{"formula": "Ni at the (10-11)[1-210] symmetric tilt grain boundary in hcp Ru", "case": "segregant areal density 1.52 nm^-2", "xc": "RPBE", "remark": "the same calculation in r2SCAN missed its lab check", "segregation energy from its most stable site in bulk Ru (negative if bound) (most stable site) [eV]": -0.42}
{"formula": "gaseous Mg(acac)2(NH3)", "case": "acac: acetylacetonato", "xc": "PBE0-D3(BJ)", "dipole moment [D]": 2.70, "HOMO energy [eV]": -6.16, "calculated HOMO-LUMO gap [eV]": 5.43, "zero-point energy [kJ/mol]": 692.7, "standard entropy at 298 K [J/(mol K)]": 630, "harmonic wavenumber of the strongest infrared band [cm-1]": 1663}
{"formula": "gas-phase reaction ZnH(CF3) → Zn + CHF3", "xc": "transition-state theory on ωB97M-V//PBE0-D3(BJ)", "remark": "not checked against measurements; the program warned about an electronic state", "log10 of the high-pressure rate constant in s⁻¹ (200 °C)": -21.0, "log10 of the high-pressure rate constant in s⁻¹ (300 °C)": -14.8, "log10 of the high-pressure rate constant in s⁻¹ (400 °C)": -10.5}
{"formula": "gas-phase dissociative ionization e⁻ + Hhfac → CF3C(O)CHC(CF2)OH + F⁺ + 2 e⁻", "case": "parent molecule: hexafluoroacetylacetone (enol)", "xc": "r²SCAN-D4//ωB97X-D3(BJ)", "thermochemical threshold energy at 0 K [eV]": 22.13}
{"formula": "reactant complex of the gas-phase protolysis ScCp3 + HCOOH → Sc(HCOO)Cp2 + CpH", "case": "spin multiplicity 1", "xc": "r²SCAN-D4//ωB97X-D3(BJ)", "remark": "not checked against measurements", "enthalpy at 298 K relative to the separated reactants [kJ/mol]": -66.7}
{"formula": "second activated complex in the rupture of the Si–N bond of Si(NH2)2F–N(SiH3)2 (a cluster mimicking silicon nitride) by OH⁻ in aqueous medium", "case": "3 further explicit waters, etchant at 1 mol/L, associative path; at this point: Si-N breaks", "xc": "ωB97M-V/SMD//B3LYP-D4", "Si-N Wiberg bond order (bond to the leaving group)": 0.16, "intrinsic atomic orbital charge on the central Si [e]": 1.85, "intrinsic atomic orbital charge on the leaving N [e]": -1.36}
{"formula": "amorphous form of HfF4", "case": "top Hf atom (originally bonded to 6 F) carrying 1 TMEDA (TMEDA = tetramethylethylenediamine), surface unit cell of 1.39 nm²", "xc": "r²SCAN+rVV10", "remark": "one site of one small amorphous model", "Bader charge of the Hf atom [e]": 2.84, "total Bader charge of the ligands [e]": 0.28, "outward displacement of the Hf atom [Å]": 0.11, "length of the Hf atom's shortest bond to the surface [Å]": 2.12, "number of the Hf atom's remaining bonds to the surface": 4}
{"formula": "alpha-quartz silicon dioxide", "case": "substitutional S on the O site paired with substitutional Mg on the Si site, charge +2, atom: Mg with 4 O at 1.88 to 2.10 Å and 1 Si at 2.62 Å, part of the defect", "xc": "DFT-r2SCAN", "Bader charge of Mg (ground state) [e]": 1.70}